ZnGaInO4 (P2/m), F interstitial (F_i), with its cations ordered, in its lowest form at each charge
functional: r²SCAN
remark: the supercell may bias an open shell's anisotropy; not checked against measurements
biaxial strain coefficient of the formation energy, (001) plane, tensile strain positive, charge state q = 0: -171 meV/%
∂E_form/∂ε for [100] uniaxial loading with free lateral relaxation, tensile strain positive, charge 0: -39 meV/%

OH-terminated α-quartz SiO2(0001) (geminal silanols, 9.7 OH/nm²), etch step (*O)SiF3 + COF2(g) → *OCOF + SiF4(g) (COF2 breaking the last Si-O back bond; once the site has reacted with 1 HF), 1.44 nm² cell
functional: RPBE//r2SCAN+rVV10
remark: not checked against measurements; includes a rearrangement after desorption
desorption energy E_des of the volatile product: -1.22 eV

amorphous InZnO_x (In/Zn = 1/3), O atom (bonded to 2 In and 2 Zn; 2.78 Å from the defect) at an O vacancy (charge 0; the missing O was bonded to 2 In and 2 Zn; nearest metals In at 1.7 Å, Zn at 2.3 Å, In at 2.5 Å, Zn at 2.6 Å and Zn at 3.1 Å)
functional: HSE06 on r2SCAN geometries
remark: such values missed their lab check; a learned potential made the glass; it may ionize in a larger cell; includes a lasting rearrangement of the glass; the sign means little, as η is near 1
¹⁷O quadrupole coupling C_Q (eQV_zz/h): -3.79 MHz

the gas-phase dissociative ionization e⁻ + C2H5F → CH2FCH2 + H⁺ + 2 e⁻, parent molecule: fluoroethane
functional: r2SCAN-D4//ωB97X-D3(BJ)
thermodynamic threshold energy at 0 K: 17.73 eV

an O vacancy in amorphous In-Ga-Zn oxide (In:Ga:Zn = 2:1:3)
functional: r²SCAN
remark: a learned potential made the glass; not checked against measurements; the RPA puts such levels lower in energy; some of its traps are shallow in r2SCAN, and may ionise in a larger cell
σ over samples of E(+2/0), each charge state at its most stable site: 0.10 eV

cubic Y2O3 (Ia-3), oxygen–yttrium divacancy (VO–VY), in its lowest form at each charge
functional: HSE06
remark: its two charges lie on unlike sites or axes; not checked against measurements
(1-/2-) charge transition level above the VBM: 4.37 eV
pressure coefficient of ε(-1/-2) − E_V: 17 meV/GPa
pressure coefficient of the (-1/-2) transition level relative to the conduction band, as depth below the CBM: 12 meV/GPa

a 5-layer stack of WS2 in AbA BcB CaC AcA BaB stacking, sites lettered from the bottom, anions in capitals
functional: rev-vdW-DF2 with spin-orbit coupling
remark: not checked against measurements
computed bandgap: 0.96 eV

breaking of the Si–H bond in SiF3-H by aqueous OH⁻, 3 further explicit waters, etchant at 1 mol/L, associative path
functional: ωB97M-V/SMD//B3LYP-D4
remark: this method missed its lab check
Gibbs energy of activation at 25 °C taken as the largest increase from the reactants or any preceding minimum: 97.7 kJ/mol
common logarithm of the transition-state theory (TST) rate per bond per second in 1 molar etchant at 25 °C: -4.3

an O vacancy with added N near the interface of amorphous Al2O3 on amorphous InGa3Zn2O8, 0.3 Å into the amorphous InGa3Zn2O8 from interface 1
functional: HSE06
remark: one site in one model
M_tot (spin) for charge state +1: 0.00 μ_B
closest-neighbor bond length of the N atom, to O, charge state +1: 1.537 Å
IAO partial charge on N (charge state +1): -0.75 e

threefold-coordinated Si atom (O_3≡Si•) near the interface of SiO2 on polar 4H-SiC faces, 4.6 Å into the amorphous SiO2 from interface 1, the Si face, (0001), of 4H-SiC against SiO2, total charge 0, reaction: Si-F + H2O → Si-OH + HF
functional: r²SCAN
remark: one path at one site in one model; a higher saddle may be missing; not checked against measurements
forward energy barrier: 1.52 eV
E_a,rev: 1.10 eV

a-Al2O3 with a surface OH coverage of 7.2 per nm², reaction MoCl5 → MoCl4* + Cl* at a full inhibitor layer of isopropanol (bound by iPrOH + OH* → C3H7O* + H2O; 3.6 per nm²), less one molecule per cell,, 1.11 nm² cell
functional: HSE06-D3(BJ)//r2SCAN+rVV10
remark: not checked against measurements; from a constrained structure, not a true saddle; one patch of a glass that a learned potential made; other bonds change too; the slab has a lower form
transition-state energy referenced to the reactants at infinite separation: -1.51 eV
E_TS(inhibited) − E_TS(uninhibited), each at its best site: 0.46 eV

free-standing (001) slab of polar orthorhombic (Pca21) Hf0.5Zr0.5O2 with 6 cation layers, polar axis c, Hf and Zr in alternate planes, with 2 × (O replaced by NH) on each face per 26 Å² cell, faces named by its polarization as cut
functional: r2SCAN+rVV10
remark: not checked against measurements; the film left that phase as it relaxed, and what it became depends on the search
mean cation–N bond length for 4-coordinate N on the negatively polarized surface: 2.19 Å
average Bader charge of 4-fold cation-coordinated nitrogen at the negatively polarized surface: -1.71 e
avg. NH2–cation bond length (CN 2, negative polar face): 2.34 Å
⟨q_Bader⟩ for NH2 coordinated by 2 cations on the negative polar face: -0.68 e
mean cation–O bond length for 2-coordinate O on the negatively polarized surface: 2.02 Å
average Bader charge of 2-fold cation-coordinated oxygen at the negatively polarized surface: -1.29 e

F at the coincidence interface of Cu(111) with O-terminated α-quartz SiO2(0001), most stable site, one solute atom per 0.66 nm², matched at 4:1 surface cells, rotated by 0°, SiO2 strained by 2.8% and 2.8%
functional: r²SCAN
remark: an idealized interface, with no sites tried inside the SiO2
smallest F-Cu spacing around the F solute: 2.01 Å
smallest F-O spacing around the F solute: 2.65 Å
q_Bader of the F solute: -0.74 e
Voronoi volume of the F solute: 12.6 Å3

reaction Ru(C2H5)Cp(CO)2* → Ru(CH3CH)Cp(CO)2* + H* on Ru(0001) precovered with 3.8 NH per nm², 1.59 nm² cell
functional: r2SCAN+rVV10//rev-vdW-DF2
remark: the same calculation in rev-vdW-DF2 missed its lab check on clean surfaces' barriers
transition-state energy relative to the adsorbed reactant: 0.61 eV
TS energy vs. gas-phase reactant: -2.14 eV
ΔΔE_TS (covered − clean, each vs. gas phase): 0.92 eV

reaction SiOC(CH3)(CHC(CH3)(O))* → acac* + Si* on Si-terminated MnP-type RhSi(011) (axes b < a < c), acac: acetylacetonate
functional: harmonic transition-state theory on optB88-vdW//rev-vdW-DF2
remark: the same calculation in rev-vdW-DF2 missed its lab check on barriers
base-10 logarithm of the forward reaction rate constant in s⁻¹ at 200 °C: 4.6
base-10 logarithm of the forward reaction rate constant in s⁻¹ at 300 °C: 6.3
base-10 logarithm of the forward reaction rate constant in s⁻¹ at 400 °C: 7.5
log10 of the reverse rate constant in s⁻¹ at 300 °C, per site at unit coverages: 8.7

Si(100)-(2×1):Cl with one Cl per dimer Si atom, one impact of a neutral 35 eV Ar atom, incident along the normal, aimed at a point 0.1 Å from the highest atom, which is Cl, on a line that passes 0.10 Å from Cl 1.9 Å above the top and 0.67 Å from Si at the top, slab at 0 K, depths below the host's highest atom, negative above it
functional: r2SCAN molecular dynamics
remark: one trajectory, not a mean
distance from the impinging particle to its closest neighbor after 66 fs of simulation time: 3.57 Å
distance from the impinging particle to its closest neighbor after 105.4 fs of simulation time: 3.41 Å
distance from the impinging particle to its closest neighbor after 147.4 fs of simulation time: 3.44 Å
distance from the impinging particle to its closest neighbor after 189.4 fs of simulation time: 3.68 Å
distance from the impinging particle to its closest neighbor after 228.4 fs of simulation time: 4.05 Å

antipolar o-HfO2 (Pbca) with 3.12% Ca cation substitution compensated by 1.56% vacancies on the O sublattice, clamped to the polar phase's (111) plane at +3% biaxial strain, in its own lowest orientation, one quasi-random Hf31CaO63 cell
functional: r2SCAN+rVV10
remark: not checked against measurements
smallest of the three pseudocubic lattice parameters: 5.082 Å
middle pseudocubic lattice parameter: 5.120 Å
longest pseudocubic lattice constant: 5.296 Å

fluorite CeO2, substitutional Ba impurity at the Ce site (BaCe)
functional: DD-RSH-CAM
minimum Ba–O interatomic distance in charge state +2: 2.56 Å
barium displacement from the lattice site in the +2 charge state: 0.06 Å
minimum Ba–O interatomic distance in charge state 0: 2.56 Å
barium displacement from the lattice site in the 0 charge state: 0.12 Å
minimum Ba–O interatomic distance in charge state -2: 2.59 Å
barium displacement from the lattice site in the -2 charge state: 0.00 Å

gas-phase ion-pair formation e⁻ + TeMe(SMe) → TeMe⁺ + SMe⁻ + e⁻
functional: PBE0-D3(BJ)//ωB97X-D3(BJ)
remark: not checked against measurements
thermodynamic threshold energy at 0 K: 8.79 eV

the aqueous cleavage of the Si-N bond of Si(NHSiH3)2F-NHSiH3 (a cluster model of silicon nitride) by HF with H3O⁺, 3 further explicit waters, etchant at 1 mol/L, its parts already together, associative path
functional: LC-ωPBE-D3(BJ)/SMD//B3LYP-D4
remark: this method missed its lab check; ωB97M-V's Si-N barriers are far below those from measured etch rates
Gibbs energy of activation at 25 °C taken as the largest increase from the reactants or any preceding minimum: 43.8 kJ/mol
decadic logarithm of the Eyring–Polanyi rate per bond in s⁻¹ at 25 °C with the pre-formed etchant complex at 1 mol dm⁻³: 5.1

hydroxylated wurtzite ZnO(10-10), with 3.0 terminal OH, 3.0 bridging OH and 3.0 H2O per nm², surface Zn atom (bonded to 4 O; 1.6 Å below the surface's top heavy atom; one of 8 alike)
functional: r2SCAN ΔSCF on r2SCAN+rVV10 geometries
ΔE_B(Zn 2p3/2) relative to the substrate line: 0.33 eV
initial-state component of the Zn 2p3/2 binding energy shift with respect to the substrate line: 0.04 eV
Zn 2p3/2 XPS shift due to final-state effects, measured from the substrate's own peak: 0.29 eV

β-Si3N4(0001) with 6.0 NH2 and 6.0 NH per nm², etch step (*N)SiF3 + H2O(g) + H2O(g) → *NH + H2O(g) + SiF3(OH)(g) (H2O breaking the last Si-N back bond, with a second H2O as the proton's relay; once the site has reacted with 2 HF; the site also has a dative bond), 1.50 nm² cell
functional: RPBE//r2SCAN+rVV10
remark: not checked against measurements; other bonds change too; the reference surface relaxed to a lower form
E_rxn, isolated reactants to isolated products: -0.70 eV

reaction Ti(NH)I4* + H* → Ti(NH)I3* + HI* on the N/Ti-terminated TiN(100) surface
functional: harmonic transition-state theory on rev-vdW-DF2
remark: this method missed its lab check on barriers; the barrier may be too low, as DFT didn't follow the whole path
log10 k_fwd (s⁻¹ per site, unit coverages) at 200 °C: 0.7
log10 k_fwd (s⁻¹ per site, unit coverages) at 300 °C: 2.9
log10 k_fwd (s⁻¹ per site, unit coverages) at 400 °C: 4.4
log10 of the reverse rate constant in s⁻¹ at 300 °C, per site at unit coverages: 3.5

Gd-doped polar orthorhombic ZrO2 (Pca2₁) with Gd on 6.25% of cation sites and charge-compensating vacancies on 1.56% of O sites, (001) film at -2% biaxial strain, one quasi-random Zr30Gd2O63 cell, uniform polarization reversal with the polar and spacer layers swapping roles
functional: r²SCAN
remark: the same calculation in r2SCAN+rVV10 missed its lab check; real films switch at far lower fields
intrinsic coercive field for forward switching, from the steepest slope of the energy path: 6.3 MV/cm
intrinsic coercive field from the maximum slope of the switching path, backward: 4.6 MV/cm

free-standing (001) slab of polar orthorhombic (Pca21) ZrO2 with 6 cation layers, polar axis c, 1×2 cell, with 3 × (OH⁻ added on the positive face and H⁺ added on the negative face) per 53 Å² cell
functional: one-shot HSE06 on r2SCAN+rVV10 orbitals and geometries
remark: not checked against measurements
bulk energy difference ΔE, parent phase minus monoclinic (P21/c) phase: 62.4 meV per cation

cubic diamond (C), substitutional Mn atom, 300 K, defect conc. 1E20/cm3, q = +1, 2 unpaired e⁻, relaxation-time approx., excl. free-carrier scattering
functional: PBEsol (partly with r2SCAN force constants) + T-matrix and Boltzmann transport
remark: the same calculation in r2SCAN missed its lab check on dopants that give free carriers; leaves out scattering by the defect's spin or reorientation; from a small supercell, whose images affect the defect strongly
cut-off frequency below which phonon modes account for 50% of the lattice heat conduction: 9.2 THz
MFP below which phonons contribute 50% of the lattice thermal conductivity: 250 nm

beta-Ga2O3, substitutional Zn impurity at the Ga site (ZnGa), charge +1, spin 1, on the Ga site with 4 O at a mean 1.84 Å, about Cs symmetry, nucleus: Ga with 4 O at 1.81 to 1.91 Å, 1.91 Å from the atom with the most spin, mean of 2 alike
functional: DD-PBE0 on HSE06 geometries
⁶⁹Ga quadrupolar coupling constant C_Q: 31.3 MHz
net spin within the atom's Voronoi cell: -0.006 electrons

a-TiO2 with a surface OH coverage of 4.1 per nm², reaction [C2H5O]* + MoCl5 → Cl* + [C2H5O]MoCl4 at a full inhibitor layer of ethanol (bound by EtOH + OH* → C2H5O* + H2O; 4.1 per nm²), less one molecule per cell,, 1.46 nm² cell
functional: HSE06-D3(BJ)//r2SCAN+rVV10
remark: not checked against measurements; one patch of a glass that a learned potential made
ΔE, separated reactants → separated products: -0.48 eV

a-In-Ga-Zn-O (In:Ga:Zn = 1:3:6) containing an H_i defect, charge -1, with H bonded to Zn at 1.64 Å, Zn at 1.69 Å, and 2.43 Å from the nearest O
functional: r²SCAN
remark: a learned potential made the glass; this method's wavenumbers just missed their lab check
wavenumber of the stiffest harmonic H mode: 1657 cm⁻¹
net charge on H by Bader partitioning: -0.46 e

isolated neutral Mg–Sr diatomic system, lowest electronic state found, relative to the separate atoms
functional: scalar-relativistic ωB97M-V
remark: not checked against measurements
V(r = 1.1 Å): 70.98 eV
V(r = 1.2 Å): 50.92 eV
V(r = 1.3 Å): 36.40 eV
V(r = 1.4 Å): 26.26 eV
V(r = 1.5 Å): 19.28 eV
V(r = 1.6 Å): 14.48 eV

PbLi3 (Fm-3m), r2SCAN structure
functional: PBEsol + Boltzmann transport with a constant mean free path
remark: the same calculation in r2SCAN missed its lab check
apparent carrier concentration from the magnitude of the mean Hall coefficient at 295 K: 2.55 ×10²² cm⁻³
Hall mobility per nm of mean free path at 295 K: 1.91 cm²/Vs

clean Si0.5Ge0.5(100)-p(2×2) with buckled dimers, Mo atom (in ClMoO2; bonded to 2 O and Cl, and to Ge of the surface) of reacted MoO2Cl2 (split into ClMoO2 (on Ge and Si) and Cl (on Si)), coverage 0.82 per nm²
functional: HSE06 ΔSCF on r2SCAN+rVV10 geometries
remark: not checked against measurements; one random arrangement of the alloy; other products may be lower; less sure, as electrons probably drifted into a level that the hole pulls down; less sure for a transition metal in a compound
Mo 3d5/2 BE shift relative to gas-phase MoO2Cl2 (Mo bonded to 2 O and 2 Cl): -4.66 eV